Simulation summary

Au3Se2Br in #63
functional: DFT-HSE06
calculated smallest direct gap: 1.78 eV